First-principles data

When skutterudite-type FeAs₃ is calculated with r²SCAN, the modulus of rigidity is 78 GPa and the modulus of elasticity is 187 GPa.
We ran r²SCAN on Tl2GeS3 in Cmc21 and found that its net spin moment is 0.00 Bohr magnetons per atom.
When Cu₃Ga₂P₄ in P3m1 is calculated with r2SCAN+rVV10, the theoretical density is 4.98 g cm⁻³, the energy relative to competing phases is 39 meV per atom, the crystal binding energy relative to isolated atoms is 3.89 eV/atom and the total DOS at the Fermi energy is 0.23 per eV per atom.
When the (10-1) Co₃NiAlSi₃ surface in P1 (treated as non-magnetic) is calculated with r²SCAN, the surface energy γ is 2.26 J/m^2.